Computed values

monoclinic zirconia [P2$_1$/c, No. 14], Ti-Ge pair (Ti$_{Zr}$–Ge$_{Zr}$), lowest formation energy configuration for each q
functional: DFT-HSE06
remark: the pair may not be bound; the supercell may bias an open shell's anisotropy; not checked against measurements
sensitivity of the defect formation energy to biaxial tensile strain in the (001) plane, charge state -3, electron chemical potential at the VBM: -196 meV/%
slope of defect formation energy vs. tensile strain, uniaxial stress along [100], charge -3, Fermi level at the valence band edge: -159 meV/%

reaction Al(CH3)2Cl* + RuCl4* → Al(CH3)2Cl2* + RuCl3* on the Al/Ru-terminated RuAl(110) surface
functional: r2SCAN+rVV10//rev-vdW-DF2
remark: the same calculation in rev-vdW-DF2 missed its lab check; the energy of spin polarization is rev-vdW-DF2's; close to its periodic image, so may depend on the cell's size; only an estimate, as no saddle converged; the slab's lower magnetic state isn't used; further bonds break past the saddle
ΔE‡ from the separately adsorbed reactants: 1.48 eV

TaCl$_4$⁻ formation by DEA to gaseous TaCl$_4$(Me-amd), with Me-amd as the neutral co-fragment, Me-amd: N,N'-dimethylacetamidinato
functional: PBE0-D3(BJ)//ωB97X-D3(BJ)
remark: not checked against measurements; a ground state's spin is unsure
thermochemical threshold E$_{th}$(0 K): 2.20 eV

O vacancy with 2 H atoms added near the interface between SiO$_2$ and the polar faces of GaN, a-SiO$_2$/GaN(000$\bar{1}$) N-face, interface 2, 1.4 Å into the a-SiO$_2$
functional: DFT-r2SCAN
remark: one site in one model; includes a wider rearrangement of the stack; not checked against measurements
binding energy against dissociation into 2 free H atoms (positive = bound), with charge +2 conserved: 4.60 eV
dissociation energy into 2 free H atoms, Fermi level at midgap of GaN: 4.60 eV

gas-phase ion-pair formation e⁻ + CrO2(OH)(OiPr) → CrO(OH)(OiPr)⁺ + O⁻ + e⁻
functional: ωB97M-V//ωB97X-D3(BJ)
remark: not checked against measurements; the double hybrid and the other functionals disagree
thermochemical threshold E$_{th}$(0 K): 11.23 eV

ordered Mg$_{0.5}$Zn$_{0.5}$Se [P$\bar{4}$m2, No. 115], P interstitial defect (P$_{i}$), ordered alloy, chemical potentials referenced to the elemental phases
functional: rev-vdW-DF2 with HSE06 band edges
remark: a lower state may be missing; not checked against measurements
formation energy ΔE$_f$ with the Fermi level at the center of the bandgap: 2.76 eV
thermodynamically stable charge state at E$_F$ = E$_{VBM}$ + E$_g$/2: 1 e

a free-standing (011) film of 8 cation layers cut from polar orthorhombic (Pca21) Hf0.5Zr0.5O2, polar axis c, Hf and Zr in alternate planes, 1×2 cell, with 3 × (F⁻ added on the positive face and O replaced by F on the negative face) per 75 Å² cell
functional: one-shot HSE06 on r2SCAN+rVV10 orbitals and geometries
remark: not checked against measurements; the bare film is only metastable; it may have no barrier to the lower form; only metastable
shift in bulk-based ionization potential from the bare-slab value (averaged over both surfaces): 0.90 eV

fluorinated monoclinic HfO2(001), with 7.6 bridging F per nm², O atom (bonded to H and C; donating an H bond to O) of intact adsorbed hexafluoroacetylacetone (enol), coverage 0.95 per nm²
functional: PBEsol ΔSCF on r2SCAN+rVV10 geometries
remark: not checked against measurements; one of several forms of this termination; the surface is metastable, as it has a lower form; at best metastable, as a reacted form is lower
core-electron binding-energy shift of O 1s relative to O bonded to H and C in Hhfac vapour: -1.33 eV

elementary step MoO$_2$Cl$_2$* → MoOCl$_2$* + O* on Si-covered Mo(321) with 5.4 preadsorbed Si atoms per nm², simulation cell of 1.11 nm² in the surface plane
functional: rev-vdW-DF2
d(Mo–O) at the transition state for the bond being cleaved: 2.51 Å
TS imaginary mode frequency with a frozen slab (absolute value): 93 cm^-1
Bader charge on the adsorbate in the transition state (net): -2.29 e
E$_{ZPE}$(TS) − E$_{ZPE}$(IS): -0.02 eV

beta-gallium oxide [C2/m, No. 12], Mo incorporated on the Ga sublattice (Mo$_{Ga}$), charge +2, spin 1/2, on the Ga site with 6 O at a mean 2.00 Å, about Cs symmetry, nucleus: Ga with 4 O at 1.82 to 1.91 Å, 3.52 Å from the atom with the most spin, mean of 2 alike
functional: r2SCAN on HSE06 geometries
e²qQ/h for ⁶⁹Ga: 23.1 MHz
integrated spin magnetization in the atom's Voronoi volume: 0.001 electrons

splitting of CH$_3$C(O)$_2$CHC(CH$_3$)O* into co-products CH$_3$C(CH)O* and CH$_3$C(O)O* on the (111) face of platinum
functional: r2SCAN+rVV10//rev-vdW-DF2
remark: the same calculation in rev-vdW-DF2 missed its lab check
forward activation barrier from the adsorbed reactant: 0.16 eV

AlN (aluminum nitride), S-Mg pair (S$_{N}$–Mg$_{Al}$), lowest formation energy configuration for each q
functional: DFT-HSE06
remark: not checked against measurements
minimum principal component of the elastic dipole tensor, charge state +1, Fermi level at the valence band maximum (positive for expansion): 18.7 eV
P$_2$ (principal elastic dipole components ordered P$_1$ ≤ P$_2$ ≤ P$_3$, positive = expansive), q = +1, E$_F$ = E$_{VBM}$: 22.0 eV
largest elastic dipole eigenvalue at charge +1, Fermi energy at the valence-band maximum (positive if the lattice expands): 23.9 eV

B substituting for Si at the metastable form of the coincidence interface of Si-terminated NiSi2(111) with N-terminated TiN(111), A = 0.88 nm² per solute, coincidence lattice of 7:12 surface meshes, azimuthal rotation 10.9°, TiN strained by -2.8% and -2.8%
functional: DFT-r2SCAN
remark: not checked against measurements; an idealized interface, with no sites tried inside the TiN; the clean interface may be only metastable; the fracture surfaces are metastable; the conductor would break within itself first
free-surface segregation energy E$_{seg}$^FS (solute on the TiN fracture surface, referenced to a substitutional site in bulk NiSi$_2$, negative if bound): -2.30 eV

polar orthorhombic (Pca21) ZrO$_2$ with Sc on 12.5% of the cation sites and Mo on 6.25% of the cation sites, zero stress, one Zr$_{26}$Sc$_4$Mo$_2$O$_{64}$ special quasirandom structure (SQS)
functional: DFT (LDA)
remark: not checked against measurements
lattice constant a: 5.204 Å
b-axis length: 4.995 Å
lattice parameter c: 5.015 Å

Si$_{0.5}$Ge$_{0.5}$(001)/SiO$_2$ heterostructure with the Si$_{0.5}$Ge$_{0.5}$ epitaxially strained to Si, O atom (bonded to 2 Si at 1.62 to 1.64 Å with an angle of 138°; 2.5 Å from the defect's centre; 0.8 Å into the Si0.5Ge0.5 from the interface) at interstitial H (charge -1; 1.0 Å into the amorphous SiO2 from the interface) in a stack
functional: DFT-HSE06
remark: one small model of the interface; the alloy is an ordered stand-in; includes a wider rearrangement of the stack; atoms move off their sites
IAO-derived net atomic charge q(O) in the ground state: -0.89 e

GaN (gallium nitride), Zn-Sc pair (Zn$_{Ga}$–Sc$_{Ga}$), charge -1, atom: N with 2 Ga at 1.90 Å, 1 Zn at 2.02 Å and 1 Sc at 2.03 Å, 2.0 Å from the defect
functional: HSE06 ΔSCF on r2SCAN geometries
remark: such values missed their lab check
ΔE$_B$(N 1s) relative to the perfect crystal: -1.26 eV